First-principles data

wet-etch step in which HCl in water breaks the Ti-O bond of the TiO$_2$ cluster model TiF$_3$-OTi(OH)$_3$, 3 further explicit waters, etchant at 1 mol/L, its parts already together, a path on which the metal first binds the new group by ωB97M-V/SMD//B3LYP-D4 (remark: this method missed its lab check; the metal has fewer neighbors than in many solids, so may react far more easily than its film; the metal may hold too few waters; ωB97M-V's barriers on metals are below measured ones; forms with a further bridge, which can be much lower, were left out) => gas-phase electronic energy component of the Gibbs free energy of activation at 25 °C 36.4 kJ/mol, continuum solvation contribution to ΔG‡ at 25 °C 28.6 kJ/mol, zero-point correction to the Gibbs free energy barrier at 25 °C -5.1 kJ/mol, thermal enthalpy correction to ΔG‡ (excluding ZPE) at 25 °C -2.6 kJ/mol, entropic barrier −TΔS‡ at 25 °C 5.5 kJ/mol
aqueous-phase F⁻ plus NH$_4$⁺ step cleaving the Ge-Ge bond of GeH(OH)$_2$-GeH$_3$ (cluster representation of germanium), 3 further explicit waters, etchant at 1 mol/L, its parts already together, direct path with no adduct by ωB97M-V/SMD//B3LYP-D4 (remark: this method missed its lab check; ωB97M-V's barriers for Ge and SiGe are far above those from measured etch rates) => gas-phase electronic energy component of the Gibbs free energy of activation at 25 °C 21.3 kJ/mol, continuum solvation contribution to ΔG‡ at 25 °C 51.5 kJ/mol, zero-point correction to the Gibbs free energy barrier at 25 °C -5.1 kJ/mol, thermal enthalpy correction to ΔG‡ (excluding ZPE) at 25 °C -2.6 kJ/mol, entropic barrier −TΔS‡ at 25 °C 59.9 kJ/mol